DFT results

As₆Ca₅LuSr₃ [P31m], intermediate pair configuration; r²SCAN+D3(BJ)-ATM; pair interaction energy E_int (negative values indicate attraction): 0.093 eV
In5GaTeSe5 [P3m1], Ge substituting for Ga, 1 in 4; r²SCAN+rVV10 (remark: doubtful: the moment doesn't fit the electron count, so bands are partly filled on this k-mesh); cell spin magnetic moment: 0.556 μ_B; maximum local spin moment: 0.111 μ_B
La5As4Sb [C2/m]; DFT-PBEsol; electronic density of states near the Fermi level (within about 0.4 eV): 0.214 states/eV per atom
HfSiTi [P4/nmm], (001) surface plane, 14.5 Å thick; DFT-PBEsol; work function: 3.44 eV
AlRu₄Ta₃ [P4/mmm], substitutional Ge on the Al site (GeAl), 1 of 4 replaced; DFT-r2SCAN; substitution energy E_sub: 1.42 eV
FeNiTe [P-3m1]; HSEsol; net magnetic moment μ: 1.21 μB/atom
TiCr3CuTe8 [R3m]; DFT-r2SCAN; electronic density of states near the Fermi level (within about 0.4 eV): 0.362 states/eV per atom; electron spin polarization in an energy window around E_F: 25.58 %; maximum local spin moment: 3.182 μ_B; mixing enthalpy with respect to F4̄3m Ti₄CuTe₈ and F4̄3m Cr₄CuTe₈: -2.830 meV per atom
disodium hexafluorotitanate (Na₂TiF₆) [P3̄1m]; PBE0; median energy of optical transitions: 12.30 eV
B₄LaPrRh₆ [P6/mmm]; r²SCAN+SOC; net magnetic moment μ: 0.17 μB/atom
In₂Rh [Fm3̄m], (111) surface plane, 3.6 Å thick; LDA+SOC (remark: doubtful); electronic density of states near the Fermi level (within about 0.2 eV): 0.635 states/eV per atom
GaLa₂N₃ [C2/c]; DFT-HSE06; atomic volume: 15.5 A^3/atom
MgZnO2 [P2/m], neutral F interstitial, 32-atom cell; CAM-B3LYP (remark: doubtful); calculated maximum bandgap in the neighbourhood of the Fermi energy: 5.256 eV; cell spin magnetic moment: 1 μ_B; maximum local spin moment: 0.464 μ_B [measured: Mg0.5Zn0.5O (alloy): band gap = 4.5 eV (film)]
In₄NP₃, (112̄0)-oriented slab, roughly 10 Å in thickness, outermost P sites occupied by As; DFT (LDA); calculated band gap: 0.52 eV
CoFe₃Ni₃Pt [Fmmm], substitutional Cu on the Ni site (CuNi) (site 1 of 3), Cu doping level: 16.7%; DFT (LDA) (remark: doubtful); cell spin magnetic moment: 21.87 μ_B
ytterbium hexaboride (YbB₆) [Pm3̄m], (110) surface plane, 11.6 Å thick; DFT-r2SCAN; surface energy per unit area: 3.30 J/m²
hexagonal gadolinium(III) hydride [P3̄c1], neutral missing H atom (VH) (12-fold site), 24-atom supercell; DFT-HSE06; electronic density of states near the Fermi level (within about 0.4 eV): 0.028 states/eV per atom; cell spin magnetic moment: 43 μ_B; maximum local spin moment: 6.957 μ_B
CoNi₂Se₄ [C2/m], (010) surface plane, 3.6 Å thick; DFT-r2SCAN; average distance from each atom to its closest neighbor: 2.263 Å; film thickness (nucleus to nucleus): 2.140 Å; shortest interatomic distance: 2.252 Å
ordered In₃Se₀.₂₅S₀.₇₅ [R3̄m]; r²SCAN+rVV10 (remark: doubtful: it includes the strain energy of another functional's geometry); mixing enthalpy with respect to R3̄m In₃Se and R3̄m In₃S: 2.418 meV per atom
ordered Y₂Te₀.₅S₀.₅Se₂ [Cm]; DFT-HSE06; calculated band gap: 1.89 eV
ScAsSe [I4/mmm]; DFT-r2SCAN; a: 3.743 Å; c-axis length: 16.88 Å
Ta3V3Rh2 [R32]; DFT-PBEsol; bulk elastic modulus: 237 GPa
KCO2H [Cmcm], (100) surface, 11.7 Å film; r²SCAN+D3(BJ); ionisation energy: 7.14 eV
MoTe2 [P-6m2], sheet, 2 layers; OFR2 (remark: doubtful); electron effective mass m*: 0.55 m_e
Mo₅Ta₃ [P4/mmm], neutral Ta on the Mo site (TaMo) (next to 8 Mo), 32-atom supercell; DFT-r2SCAN; electronic density of states near the Fermi level (within about 0.4 eV): 0.580 states/eV per atom